Computed values

* shorted MIM structure with cobalt-terminated CoAl(001) plates and a (001)-oriented P4mm PbZr0.5Ti0.5O3 insulator, 17 cation planes thick, ending in PbO, ordered alloy, CsCl-type CoAl strained to fit the film, abrupt single-domain model: LDA on r2SCAN+rVV10 geometries (remark: not checked against measurements; sensitive to spin; a band edge may be pinned at the Fermi level) out-of-plane electric field in the film (negative when opposite to the polarization) -2.3 MV/cm
* N(Si)2(Ga) dangling-bond defect near the interfaces of Si3N4 with the polar faces of Al0.25Ga0.75N, 1.3 Å into the amorphous Si3N4 from interface 1, the metal face, (0001), of Al0.25Ga0.75N against Si3N4, Fermi level at the VBM of Al0.25Ga0.75N, against H2 molecules: DFT-r2SCAN (remark: one site in one model; the carrier is trapped on other atoms nearby; not checked against measurements) defect formation energy from the H-passivated site, charge state 0 2.03 eV
* amorphous In-Ga-Zn oxide (In:Ga:Zn = 4:1:1), In atom (with a share of the trapped electrons; neighbours O at 2.05, 2.09, 2.41 and 2.50 Å; nearest metal In at 2.86 Å; 4.44 Å from the defect) at interstitial H (charge -1; as a hydroxyl; nearest metals Zn at 2.4 Å, In at 2.6 Å, In at 2.7 Å, In at 3.0 Å and In at 3.3 Å): LAK ΔSCF on r2SCAN geometries (remark: not checked against measurements; a learned potential made the glass; metals trap two of the electrons, and in HSE06 such forms are almost never as stable as charge +1; includes a lasting rearrangement of the glass; without the cell's charged background, about 0.2 eV higher per unit of positive charge) In 3d core-level shift (CLS) from the mean In binding energy in the pristine film -0.55 eV
* HCOOH* → COOH* + H* step on rhodium(111) carrying 2.5 preadsorbed N,N'-dimethylacetamidinate (Me-amd) ligands per nm², 1.57 nm² cell, Me-amd: N,N'-dimethylacetamidinate: optB88-vdW//rev-vdW-DF2 (remark: the same calculation in rev-vdW-DF2 missed its lab check on clean surfaces' barriers; the barrier may be too high, as the path starts above the reactants' lowest state; the clean surface's value is doubtful; the clean surface's cell may differ in width) ΔΔE_TS (covered − clean, each vs. gas phase) -0.24 eV
* bare wurtzite ZnO(10-10) surface, surface O atom (bonded to 2 Zn, and to W of the adsorbate; level with the adsorbate-free surface's top heavy atom) beside the adsorbed product of the step WF5* → WF4* + F* (earlier: WF6 dissociates at its bond to F), coverage 0.75 per nm²: HSE06 ΔSCF on r2SCAN+rVV10 geometries (remark: its lab check passed, but had no case like this; the product may have lower forms; less sure, as electrons probably drifted into a level that the hole pulls down) O 1s BE (vs. E_vac of the adsorbate-free surface, one-point calibration to experiment) 536.59 eV, ΔBE(O 1s) vs. the substrate peak 1.22 eV
* dissociation of adsorbed CH3CHCH2N(CH3)CH3 into adsorbed CH3CHCHN(CH3)CH3 and H on Ni/Si-terminated NiSi(010) (b < a < c setting): optB88-vdW//rev-vdW-DF2 (remark: the same calculation in rev-vdW-DF2 missed its lab check; a much lower path may exist) energy barrier for the surface reaction from the adsorbed initial state 1.22 eV
* antipolar orthorhombic (Pbca) HfO2 with Eu on 12.5% of the cation sites and compensating vacancies on 3.12% of the O sites, stress-free, one quasi-random Hf28Eu4O62 cell: r2SCAN+rVV10 mean Bader net atomic charge on europium 2.21 e, mean Bader net atomic charge on hafnium 2.72 e, mean Bader net atomic charge on oxygen -1.37 e
* CH2NCHCH(ads) → CHCHN(ads) + CH2(ads) on Ni2Al3(10-11) with Al termination: harmonic transition-state theory on optB88-vdW//rev-vdW-DF2 (remark: the same calculation in rev-vdW-DF2 missed its lab check on barriers) base-10 logarithm of the forward reaction rate constant in s⁻¹ at 200 °C 2.6, base-10 logarithm of the forward reaction rate constant in s⁻¹ at 300 °C 4.5, base-10 logarithm of the forward reaction rate constant in s⁻¹ at 400 °C 5.9, log10 of the site-normalized backward rate constant in s⁻¹ at unit coverages, 300 °C -4.1
* Co(0001) + 1.2 F nm⁻² (terrace), etch step *CoF + *F → CoF2(g) (the Co is an adatom, and takes F from the terrace), 0.84 nm² cell: r2SCAN+rVV10 (remark: not checked against measurements; the open-shell product is less sure) desorption energy of the gas-phase product from its most stable adsorbed configuration found 2.69 eV
* elementary step SiCl3CH3* → SiCl2CH3* + Cl* at the Si/Ti-terminated (0001) surface of Ti5Si3: optB88-vdW//rev-vdW-DF2 (remark: the same calculation in rev-vdW-DF2 missed its lab check; the program warned about an electronic state; no saddle was found on the path) activation energy along the proposed path, from the adsorbed reactant 0.00 eV, peak energy of the proposed reaction pathway with respect to the gaseous reactant -1.09 eV
* amorphous GaZnO_x (Ga/Zn = 1/1), Ga atom (neighbours O at 1.95, 1.96, 1.98 and 2.12 Å; H at 1.55 Å; nearest metal Ga at 2.82 Å; 1.55 Å from the defect) at interstitial H (charge -1; as H on metal; nearest metals Ga at 1.5 Å, Zn at 2.1 Å, Ga at 2.7 Å, Zn at 2.9 Å and Ga at 3.1 Å): LAK on r2SCAN geometries (remark: such values missed their lab check; a learned potential made the glass; usually not the lowest form at this charge; includes a lasting rearrangement of the glass) ⁷¹Ga QCC (C_Q) -36.0 MHz, ηQ 0.18
* 4H-SiC [P63mc], Be-F pair (Be_Si–F_C), 4H polytype, charge 0, spin 1/2, on the hexagonal site of Si and the quasi-cubic site of C, about C1 symmetry, nucleus: Si with 4 C at 1.87 to 1.89 Å, 2.92 Å from the atom with the most spin: DFT-HSE06 (remark: this charge is never the stable one; the isotropic part lacks core polarization) smallest-magnitude principal value of the ²⁹Si hyperfine tensor -39.9 MHz, ²⁹Si hyperfine parameter A2 (principal values ordered by magnitude) -41.3 MHz, largest-magnitude principal value of the ²⁹Si hyperfine tensor -46.9 MHz
* diamond-cubic Ge [Fd-3m], interstitial H, charge -1: PBEsol (partly with r2SCAN force constants) + T-matrix (remark: not checked against measurements; from a small supercell, whose images affect the defect strongly; the host's gap nearly or wholly closes in this functional; sensitive to a small gap between the defect's levels) lowest frequency of resonant phonon scattering, identified from phase shifts, sharp or broad 1.9 THz
* w-Al0.67Sc0.33N(0001) capacitor (Nb(111) electrodes, shorted, V = 0), 8 cation planes thick, ordered alloy with zigzag chains of the rarer cation, bcc Nb strained to fit the film, abrupt single-domain model, planes counted from the interface that the polarization points away from: r2SCAN+rVV10 (remark: not checked against measurements; the electrode is strained by up to 5.3%) average cation Bader charge in cation layer 7 2.22 e, average cation Bader charge in cation layer 8 1.89 e
* a-BN with sp² hybridization, reaction B-N + H2S → B-SH + H-N of one molecule with one B-N bond, at one 1.51 Å bond picked as typical, with the attacked B bonded to 3 N, and the leaving N to 3 B at angles of 102° and 125° to the bond: r2SCAN+rVV10 (remark: this method missed its lab check on reaction energies; the glass is a bond-switching model; other bonds change too) ΔrG at 25 °C and gas partial pressures of 1 bar each 1.65 eV, ΔrG at 400 °C and gas partial pressures of 1 bar each 2.34 eV, ΔrG at 900 °C and gas partial pressures of 1 bar each 3.22 eV
* insertion channel of the gas-phase GeH2 + WCl5 reaction leading to W(GeH2Cl)Cl4: r2SCAN-D4//ωB97X-D3(BJ) (remark: the same calculation in ωB97M-V missed its lab check on transition metals' reaction enthalpies; strong spin-orbit coupling is left out; the bond is only partly broken in the product) enthalpy change of the reaction at 298 K -188.9 kJ mol⁻¹
* hexagonal La2O3, clean (0001) surface, etch step SOCl2(g) → Cl (on 2 La) + SOCl (on 1 La and 1 O), with the surface's La-O formed (SOCl2 breaking its S-Cl bond), 1.20 nm² cell: RPBE//r2SCAN+rVV10 (remark: not checked against measurements) ΔE (separated reactants → product) -1.12 eV
* a-HfO2-coated a-SiO2, O atom (bonded to 3 Hf at 2.01 to 2.14 Å; 2.9 Å from the defect's centre; 2.4 Å into the amorphous HfO2 from the interface) at an O vacancy with added 2 H (charge 0; 0.6 Å into the amorphous HfO2 from the interface) in a stack: HSE06 ΔSCF (remark: atoms' shifts narrowly missed their lab check; one small model of the interface; includes a wider rearrangement of the stack) core-level shift (CLS) of O 1s from its mean binding energy inside the pristine (defect-free) amorphous HfO2 -0.02 eV
* the first transition state in the aqueous cleavage of the Si-C bond of Si(OH)2F-CH3 (a cluster model of a low-k organosilicate) by water (helped by ethylenediamine), 3 further explicit waters, etchant at 1 mol/L, associative path; at this point: Si-O forms and 2 H transfers: ωB97M-V/SMD//B3LYP-D4 Wiberg bond index of the Si–C bond to the leaving group 0.80, central Si atomic charge (IAO) 1.84 e, partial charge on the leaving carbon from intrinsic atomic orbital analysis -0.93 e, WBI of the forming Si–O bond 0.21
* zinc-blende InP, Cu substituting for In, net spin 2 μB at charge 0 and 1 μB at charge -1: HISS (remark: such values missed their lab check) vertical emission energy for radiative capture of an electron by the defect in charge state 0 1.31 eV, optical ionization energy (vertical) for electron detrapping from charge -1 1.57 eV, photon energy of vertical emission on hole capture at charge -1, if radiative 0.16 eV, vertical photoionization energy for hole emission from charge state 0 0.42 eV
* β-Si3N4(0001) slab with 6.0 NH2 and 6.0 NH surface sites per nm², reaction N-H* + B(NMe2)3 → N-B(NMe2)2* + HNMe2 (first ligand exchange), 1.50 nm² cell: RPBE//r2SCAN+rVV10 (remark: r2SCAN+rVV10 missed its lab check on barriers) reaction barrier with respect to the adsorbed initial state 2.66 eV, relative energy of the TS (separated reactants = 0) 3.13 eV, back-reaction barrier from the surface-bound products 2.24 eV, effective activation barrier E_eff (maximum height of any state above any preceding state, desorption included) 3.13 eV
* interstitial O near the a-Al2O3/a-InGaZnO4 interface, 0.9 Å into the amorphous Al2O3 from interface 2, bonded to 2 O at charge +2, bonded to 3 Al at charge -2: TASK (remark: one site in one model; not converged with the cell's size; its depth differs with its charge; the same calculation in HSE06 missed its lab check) U_eff (q = +1) 1.44 eV, U_eff (q = 0) 0.69 eV
* GeTe [R3m], polar rhombohedral structure, in biaxial tension in (0001), equal strains in the plane, free along its normal: RPBE (remark: past the first instability in r2SCAN) in-plane Cauchy stress (σ1 + σ2)/2 under 4% biaxial strain 2.73 GPa, in-plane Cauchy stress (σ1 + σ2)/2 under 6% biaxial strain 3.86 GPa, in-plane Cauchy stress (σ1 + σ2)/2 under 8% biaxial strain 4.83 GPa, in-plane Cauchy stress (σ1 + σ2)/2 under 10% biaxial strain 5.65 GPa, in-plane Cauchy stress (σ1 + σ2)/2 under 12% biaxial strain 6.33 GPa, in-plane Cauchy stress (σ1 + σ2)/2 under 14% biaxial strain 6.88 GPa
* Co substituting for Al at the coincidence interface of Al-terminated θ-CuAl2(001) with TiN(001), one solute atom per 0.72 nm², matched at 1:4 surface cells, rotated by 0°, TiN strained by 0.3% and 0.3%: DFT-PBEsol (remark: not checked against measurements; an idealized interface, with no sites tried inside the TiN) solute binding energy at the most stable site relative to a substitutional site in bulk CuAl2, negative if bound -0.93 eV
* the reaction Ir(C2H4)2(Cp)* → Ir(C2H4)2* + (Cp)* on Ir(211): harmonic transition-state theory on optB88-vdW//rev-vdW-DF2 (remark: the same calculation in rev-vdW-DF2 missed its lab check on barriers; an adsorbate's ring lies on the surface, and has nearly left its metal; the saddle has no imaginary mode on a rigid slab; it probably has a faster way to split) base-10 logarithm of the forward reaction rate constant in s⁻¹ at 200 °C 12.2, base-10 logarithm of the forward reaction rate constant in s⁻¹ at 300 °C 12.2, base-10 logarithm of the forward reaction rate constant in s⁻¹ at 400 °C 12.3
* monoclinic Al7BN8 [Cm], Cd substituting for B, an ordered alloy: DFT-HSE06 dNN(Cd–N) at q = -3 2.19 Å, off-centre displacement of the Cd atom at charge -3 0.06 Å
* LiF(100), ligand transfer F* + Hacac → acac* + HF, which hands acac to a top Li atom (originally bonded to 5 F), 1.18 nm² cell: RPBE//r2SCAN+rVV10 (remark: not checked against measurements) E_ads of the reactant prior to reaction (more negative = stronger binding) 0.27 eV
* a-InGaZnO (In:Ga:Zn = 1:4:1), O atom (bonded to 1 In, 2 Ga and 1 Zn; 2.90 Å from the defect) at an O vacancy holding one H (charge +1; as H on metal; the missing O was bonded to 1 In, 1 Ga and 1 Zn; nearest metals Ga at 1.9 Å, In at 2.2 Å, Zn at 2.2 Å, Ga at 3.4 Å and Ga at 3.6 Å): LAK on r2SCAN geometries (remark: such values missed their lab check; a learned potential made the glass) ¹⁷O quadrupolar coupling constant C_Q 3.50 MHz
* vacancy of O at the head-to-tail 90° domain wall on (011) in polar orthorhombic (Pca21) Hf0.5Zr0.5O2, a twin that exchanges b and c, by the operation (a,c,b), cations ordered in planes that alternate along a, charge 0, defect at (0.25, 0.75, 0.75) of the non-polar parent's cell, 3-fold O site, one defect per 75 Å² of wall: PBEsol on r2SCAN+rVV10 geometries (remark: not checked against measurements) abs(ΔE) between the two domains 0.001 eV
* interstitial O near the β-Ga2O3(-201)/a-Al2O3 interface, 0.7 Å into the β-Ga2O3 from interface 1, bonded to 1 Al + 1 Ga + 1 O at charge +1, bonded to 3 Al at charge -2: DFT-HSE06 (remark: one site in one model; a metastable level; the defect moves or rebonds away from this site; its depth differs with its charge; this method missed its lab check) vertical level above valence band of β-Ga2O3 (charge -1 to -2) 4.65 eV, ionic relaxation energy in charge state -2 after a vertical transition from charge state -1 1.80 eV, vertical level above valence band of β-Ga2O3 (charge -2 to -1) 1.30 eV, ionic relaxation energy in charge state -1 after a vertical transition from charge state -2 1.55 eV, mass-weighted displacement ΔQ between charge states -1 and -2 3.9 amu^½ Å
* ZrSiO4 [I41/amd], interstitial Pd, with the pure elements as reservoirs: DFT-HSE06 (remark: a lower state may be missing; a hybrid suits this metal reservoir poorly; not checked against measurements) formation energy (charge 0, Fermi level at VBM) 5.01 eV, formation energy (charge -2, Fermi level at VBM) 15.92 eV, formation energy (charge -3, Fermi level at VBM) 22.38 eV
* thermal ALD of HfN on Hf/N-terminated HfN(100) from HfCpCl3, then (CH3)2NNH2, doses: 10 Pa for 2 s then 100 Pa for 10 s, with 5 s purges: a mean-field microkinetic model on RPBE//rev-vdW-DF2 (worse than guessing on published processes) (remark: this model missed its lab check; the model lacks some of a nitride's states, so a lack of growth may be false; growth from the precursor alone may be false; the model has no sink for the precursor's carbon, so any that stays limits growth; saturation is unsure, as dense layers rebuild the surface; no growth of HfN; that may be false, as this functional puts deposition too far uphill) net number of Hf atoms deposited per unit area per cycle at 100 °C 0.00 atoms/nm², net number of N atoms deposited per unit area per cycle at 100 °C 0.012 atoms/nm², net number of Hf atoms deposited per unit area per cycle at 200 °C 0.00 atoms/nm², net number of N atoms deposited per unit area per cycle at 200 °C 0.00 atoms/nm²